Crystal & Space group & Case & Method & Remark & Result \\
\hline
Ga2SiSe & I-42d & +3% shear strain between [100] and [001] & hybrid DFT (HSE06) & doubtful: two programs disagree under PBEsol & minimum first-shell coordination distance d$_{min}$ of Ga 2.377 Å \\
P$_{2}$ScZr & R-3m & uniaxial [0001] strain of +1.2% & DFT (r2SCAN) & - & a 3.728 Å; lattice parameter c 18.64 Å; density 4.398 g/cm^3; mean nearest-neighbour distance 2.654 Å; minimum first-shell coordination distance d$_{min}$ of P 2.653 Å; longest P–neighbour distance in the first coordination sphere 2.657 Å \\
C$_{3}$Hf$_{2}$OZr$_{2}$ & R-3m & under 15 GPa & vdW-DF-cx & - & atomic volume 11.7 Å^3/atom \\
Br$_{2}$ClHTl$_{4}$ & P2/m & - & hybrid DFT (HSE06) & - & calculated minimum vertical band gap 2.650 eV; hole effective mass (harmonic mean over directions) 0.495 m₀ \\
LiPt$_{3}$Sb$_{4}$Sr$_{2}$ & P-4m2 & - & r2SCAN+SOC & - & electronic DOS in a window of about ±0.2 eV centered on the Fermi energy 0.365 states/eV per atom \\
W4Mo3 & R-3m & +1.2% biaxial strain in the (0001) plane & PET-MAD-S 1.6 (machine-learned potential) & - & atomic volume 16.1 Å^3/atom \\
MoTi$_{3}$ & Imma & - & EAM (force field) & doubtful: it relaxed to a cell whose proportions differ from the given one's by over 8% & arithmetic mean of the Voigt and Reuss shear moduli 52.26 GPa; aggregate Young's modulus Y (VRH) 139.0 GPa; E − E(Immm) 2.60 meV/atom; ν$_{VRH}$ 0.330; polycrystalline longitudinal sound velocity 5.946 km/s; transverse acoustic velocity v$_{T}$ in polycrystalline form 2.996 km/s \\
COSe & R3m & fixed COS cell & r2SCAN+D3(BJ) & - & arithmetic mean of the Voigt and Reuss shear moduli 6.82 GPa; aggregate Young's modulus Y (VRH) 17.43 GPa; c$_{11}$ 18.95 GPa; c$_{12}$ 8.12 GPa; c$_{13}$ 3.61 GPa \\